## zirconium-doped rocksalt Al0.75Sc0.25N, dopant site fraction 6.25%, compensating cation-vacancy site fraction 2.08%, fully relaxed, single Al32Sc12Zr3N48 SQS
HSE06 on r²SCAN+rVV10 geometries results
remark: the same calculation in r2SCAN+rVV10 missed its lab check
energy relative to the wurtzite phase: 124.9 meV per formula unit

## layered hexagonal GaN alloyed with Mg and Si (25% and 25% of the cation sublattice, respectively), flat layers imposed, fully relaxed, single Ga24Mg12Si12N48 SQS
r²SCAN+rVV10 results
remark: not checked against measurements
energy relative to the wurtzite phase: 405.9 meV per formula unit